Q: What does SCAN give for chalcopyrite MgSiAs2?
A: The V/N is 23.3 Å3/atom.